{"compound": "Nd2MnO4", "space_group": "I4/mmm", "method": "HSE06 hybrid DFT", "highest spin magnetic moment among all atomic sites [μ_B]": 2.880}
{"compound": "ErCuO3", "space_group": "R-3c", "method": "M06-SX", "remark": "not the ground state", "highest spin magnetic moment among all atomic sites [μ_B]": 3.036}
{"compound": "WV2S2Se4", "space_group": "P3m1", "system": "AFM, alternating (11-20) planes", "method": "HSE06+D3(BJ)", "highest spin magnetic moment among all atomic sites [μ_B]": 0.699}
{"compound": "Cs2BaIrO4", "space_group": "I-4m2", "method": "r2SCAN meta-GGA", "remark": "not the ground state", "highest spin magnetic moment among all atomic sites [μ_B]": 1.675}
{"compound": "CdNiC2O6", "space_group": "R-3", "method": "DFT (PBEsol)", "highest spin magnetic moment among all atomic sites [μ_B]": 1.595}
{"compound": "LiFeHfSnO6", "space_group": "R3", "method": "r2SCAN meta-GGA", "remark": "not the ground state", "highest spin magnetic moment among all atomic sites [μ_B]": 4.067}
{"compound": "BaTi2AlO6", "space_group": "Cm", "system": "+2% uniaxial deformation along [001], cell otherwise fixed", "method": "r2SCAN meta-GGA", "highest spin magnetic moment among all atomic sites [μ_B]": 0.768, "axial stress under uniaxial loading (tensile positive) [GPa]": 7.119}
{"compound": "La2MnZnAs2S2", "space_group": "P-4m2", "method": "MVS", "highest spin magnetic moment among all atomic sites [μ_B]": 4.131}
{"compound": "MnIr3Al2", "space_group": "P-3m1", "system": "spins up-up-down-down", "method": "DFT-LDA", "highest spin magnetic moment among all atomic sites [μ_B]": 3.359}
{"compound": "NaMnPO5", "space_group": "P-1", "method": "DFT (PBEsol)", "highest spin magnetic moment among all atomic sites [μ_B]": 2.366}
{"compound": "GdCuF6", "space_group": "R-3m", "method": "PBEsol+SOC", "highest spin magnetic moment among all atomic sites [μ_B]": 6.770, "max. abs. orbital moment on a single atom [μ_B]": 0.086}
{"compound": "Sr2MnN2O8", "space_group": "C2/m", "method": "HSE06 hybrid DFT", "highest spin magnetic moment among all atomic sites [μ_B]": 4.561}
{"compound": "PrBiSe3", "space_group": "Cmcm", "system": "lattice parameters set to PrLuSe3 values", "method": "DFT (PBEsol)", "highest spin magnetic moment among all atomic sites [μ_B]": 1.939}
{"compound": "VInSbF6", "space_group": "P3", "system": "parallel (FM) spin order", "method": "r²SCAN0", "highest spin magnetic moment among all atomic sites [μ_B]": 2.709}
{"compound": "BaMoPO6", "space_group": "P312", "method": "SCAN", "highest spin magnetic moment among all atomic sites [μ_B]": 0.852}
{"compound": "Cr2OSBr2", "space_group": "Pmmn", "system": "at 1 GPa", "method": "rVV10", "highest spin magnetic moment among all atomic sites [μ_B]": 2.681}